DFT results

Calculations on KSb2 in Fd-3m with PBE yield a volume of 32.5 Å³/atom.

Calculations on Tl2SrO2 in R-3m with r2SCAN yield a volume of 21.3 Å³/atom.